Computed values

At the GGA-PBE level, the (110) face of manganese iron boride MnFeB₈ in P2/m (7.5 Å film) shows a density of states within about 0.2 eV of the Fermi level of 0.323 states/eV per atom, a spin polarisation near the Fermi level of -20.27 % and a largest spin moment on one atom of 0.488 μB.
According to PW91, the (100) face of magnesium cadmium sulfide Mg₄CdS₅ in I4̄m2 (8.1 Å film) has an electron affinity of 3.19 eV.
At the GGA-PBEsol level, the (001) NaCl-type silver chloride surface (13.6 Å film) shows a surface energy of 0.20 J/m².
According to r2SCAN+D3(BJ), an atomically thin sheet of tin zinc selenide SnZnSe₂ in R3m (1 layer) has a calculated smallest direct gap of 1.695 eV.
According to GGA-PBEsol, the (101̄0) face of hafnium tantalum carbide HfTa₂C₃ in P3̄m1 (8.3 Å film) has a surface energy of 4.07 J/m².
At the HSE06@PBE level, the (100) CsO₃Cl surface in Pmn2₁ (13.1 Å film) shows an ionization potential of 7.37 eV.
At the r²SCAN level, Cs2LiCoF6 in R-3m shows a volume of 15.8 Å³ per atom.
At the PBE0@PBE level, a sheet of SnGeS2 in Pmc21 (2 layers) (remark: doubtful) shows an ionization potential of 5.48 eV.